1. Nb2MoGe2 (#127): anisotropic Eliashberg theory in PBEsol anisotropic Eliashberg Tc 3.9 K
2. Zr3Mo3SiC5 (#160): anisotropic Eliashberg theory in PBEsol anisotropic Eliashberg Tc 10.6 K